{"compound": "TiO2(B)", "space_group": "#12", "system": "+3.6% axial strain in the [010] direction", "method": "GFN1-xTB (tight binding)", "energy relative to the unstrained structure [meV/atom]": 6.591, "longitudinal stress in uniaxial tension (+) or compression (−) [GPa]": 5.358}
{"compound": "LiNbO2", "space_group": "P63/mmc", "system": "-1.2% uniaxial strain along [0001]", "method": "CHGNet 0.3.0 (machine-learned potential)", "energy relative to the unstrained structure [meV/atom]": 0.409, "longitudinal stress in uniaxial tension (+) or compression (−) [GPa]": -1.091}